Simulation summary

At the r²SCAN+rVV10 level, ReSeS(112̄) in No. 2 shows a surface formation energy of 0.74 J/m^2. According to Boltzmann equation in PET-OMat, on a structure that the potential relaxed and DFT didn't, Ni₃NaK₂O₆ in No. 2 (temperature: 300) has a proportion of lattice thermal conductivity due to interband phonon tunnelling at 300 K (Boltzmann transport, machine-learned interatomic potential) of 29.00 %, a τ_4ph⁻¹/τ_tot⁻¹ for heat-carrying phonons at T = 300 K (machine-learned potential, Boltzmann equation) of 15.0 %, a Λ_50 at 300 K (phonon BTE, MLIP) of 5.2 nm, an aa component of the lattice thermal conductivity tensor at 300 K (phonon Boltzmann equation, ML interatomic potential) of 1.06 W m-1 K-1, a bb component of the lattice thermal conductivity tensor at 300 K (BTE with MLIP force constants) of 0.96 W m-1 K-1 and a κ_L along c at 300 K (MLIP-BTE) of 4.65 W m-1 K-1.